Calculated properties

[r²SCAN] orthorhombic radium carbonate [Pnma, No. 62]: hole mass (along b) = 2.1 m_e, hole mass (along c) = 3.5 m_e, hole mass (along a) = 27 m_e